KLaNb4O12 [Pm, no. 6] was studied in r2SCAN, where its density ρ equals 4.96 g cm⁻³ and its E_coh equals 6.62 eV per atom. AgSCN [R3m, no. 160] was studied in r2SCAN, where its density ρ equals 3.03 g cm⁻³, its signed distance to the hull of all other phases (positive above) equals 294 meV per atom and its E_coh equals 4.32 eV per atom. Experiment gives AgSCN (C2/c) a density of 3.746 g/cm³. MgSiTe3 [Fdd2] was studied in r²SCAN+rVV10, where its density ρ equals 4.47 g cm⁻³ and its E_coh equals 3.16 eV per atom. La2O2Te [I4/mmm, no. 139] was studied in r²SCAN+rVV10, where its density ρ equals 6.57 g cm⁻³ and its E_coh equals 6.67 eV per atom. ordered In0.5Al0.5F2 [P4/mmm, no. 123] was studied in r²SCAN+rVV10, where its density ρ equals 4.39 g cm⁻³, its signed distance to the hull of all other phases (positive above) equals 49 meV per atom and its E_coh equals 4.84 eV per atom. MgAl2Te2Se2 [R-3m, no. 166] was studied in r²SCAN+rVV10, where its density ρ equals 4.20 g cm⁻³, its signed distance to the hull of all other phases (positive above) equals -9 meV per atom and its E_coh equals 3.75 eV per atom. LiRh4AlGe2 [P4/mmm, no. 123] was studied in r2SCAN, where its density ρ equals 9.38 g cm⁻³, its signed distance to the hull of all other phases (positive above) equals 42 meV per atom, its E_coh equals 5.06 eV per atom and its N(EF) equals 0.29 per eV per atom. BaBi2O4 [Cmme, no. 67] was studied in r2SCAN, where its density ρ equals 7.79 g cm⁻³ and its E_coh equals 4.35 eV per atom. WI6 [R-3, no. 148] was studied in r²SCAN+rVV10, where its density ρ equals 6.18 g cm⁻³ and its E_coh equals 2.54 eV per atom. Within r2SCAN, YAgS2 [Fd-3m] is found to have a density ρ of 5.00 g cm⁻³ and a signed distance to the hull of all other phases (positive above) of 46 meV per atom. Within r2SCAN, NaAu4Hg [F-43m, no. 216] is found to have a density ρ of 13.97 g cm⁻³, an E_coh of 2.76 eV per atom and a N(EF) of 0.203 per eV per atom. CaNbPt [F-43m, no. 216] was studied in r2SCAN, where its density ρ equals 7.82 g cm⁻³, its signed distance to the hull of all other phases (positive above) equals 684 meV per atom, its E_coh equals 4.76 eV per atom and its N(EF) equals 0.74 per eV per atom.